Simulation summary

compound & symmetry & case & functional & result \\
\hline
PbHf2O5 & #14 & - & r2SCAN meta-GGA & B0 63 GPa \\
Ga2SiS2 & P-3m1 & - & r²SCAN+D4, Reuss's bound at 300 K & Reuss bulk modulus KR at room temperature (r2SCAN) 27.1 GPa \\
Rb12Zn17GeS24 & #5 & Li(Zn) & derived from HSE06, and from the study of a defect (r²SCAN, against HSE06's band edges, with one trapped carrier's self-interaction removed) & energy distance of the dopant acceptor level from the valence or conduction band edge, whichever is closer 1.26 eV \\
(0001)-oriented RaAcS2 surface & #166 & - & GGA-PBEsol & workfunction 2.46 eV \\